DFT results

Zn3BeSeTe3 (space group Pmm2, no. 25) by r²SCAN+D3(BJ) => volume 25.0 Å³/atom
Zn2MgO3 (space group P3m1, no. 156) by PET-OMAD-S+D3(BJ) (machine-learned potential) => volume 11.6 Å³/atom
Au4Ti (space group I4/m, no. 87) by r2SCAN => volume 17.0 Å³/atom
Al3Nb5 (space group Cmmm, no. 65) by PBEsol => volume 16.7 Å³/atom